According to TM, tetragonal Zr₂AgAl (#139) has an average volume per atom of 19.3 Å³ per atom. According to DFT-HSE06, rhombohedral Ti₂W₃ (#166) has an electronic DOS in a window of about ±0.2 eV centered on the Fermi energy of 0.847 states/eV per atom.